Calculated properties

r²SCAN predicts that a primary Si recoil in ordered Si0.5Ge0.5 (F-43m) (single 20.6 eV recoil event in a 144-atom cell at 0 K, 4-fold Ge coordination, launched ~3° from [110] and 38° from the vector to a bonded neighbour, initial line of flight passing 0.2 Å from the Si atom 3.9 Å ahead) (remark: not checked against measurements) has a stored energy of the relaxed damage of 6.88 eV. RPBE on r2SCAN geometries predicts that a recoiling C atom in SiC (F-43m) (bonded to 4 Si, 184-atom cell at 0 K, kicked about 3° off [100], 52° from pointing at a bonded neighbour, on a line that passes 0.2 Å from the C atom 4.3 Å ahead, one trajectory after a recoil of 18.8 eV) (remark: not checked against measurements) has a stored energy of the relaxed damage of 10.77 eV. RPBE on r2SCAN geometries predicts that a primary C recoil in carbon (Fd-3m) (E_PKA = 61.6 eV, single run, coordination 4 C, 184-atom box, 0 K, recoil angle ≈3° to [110] and 37° to a PKA-to-neighbor bond vector, impact parameter b = 0.1 Å for C 2.5 Å ahead) (remark: not checked against measurements; run without spin, though a magnetic state lies lower) has a stored energy of the relaxed damage of 24.89 eV. r²SCAN predicts that a primary Al recoil in alumina (corundum lattice, primary knock-on atom with 6 bonds to O, 190-atom simulation cell at 0 K, initial velocity roughly 3° off one bond, towards the bond partner, 3° from the direction of a bonded neighbour and 115° to the c axis, impact parameter 0.1 Å for the O atom 1.9 Å ahead, one run at a recoil energy of 39.1 eV) (remark: not checked against measurements) has a stored energy of the relaxed damage of 11.47 eV. r²SCAN predicts that a recoiling As atom in GaAs (F-43m) (bonded to 4 Ga, 144-atom cell at 0 K, kicked about 3° off [100], 52° from pointing at a bonded neighbour, on a line that passes 1.9 Å from the Ga atom 4.3 Å ahead, one trajectory after a recoil of 13.1 eV) (remark: not checked against measurements) has a stored energy of the relaxed damage of 7.61 eV. r²SCAN gives a primary N recoil in aluminum nitride (P63mc) (hexagonal wurtzite lattice, struck atom bound to 4 aluminum atoms, cell of 192 atoms at 0 K, a single 51.4 eV recoil in the [0.11 0.08 -0.19 -1] direction, 10° from heading straight for a bonded atom, initial line of flight missing the aluminum atom 1.9 Å ahead by 0.3 Å) (remark: not checked against measurements) a stored energy of the relaxed damage of 9.56 eV. HSE06 on r2SCAN geometries predicts that a recoiling Si atom in SiO2 (α-quartz structure, bonded to 4 O, 180-atom cell at 0 K, kicked about 3° off the line of one of its bonds, away from that neighbour, 66° from pointing at a bonded neighbour, 68° from the c axis, on a line that passes 1.4 Å from the Si atom 4.7 Å ahead, one trajectory after a recoil of 39.1 eV) (remark: not checked against measurements) has a stored energy of the relaxed damage of 8.08 eV.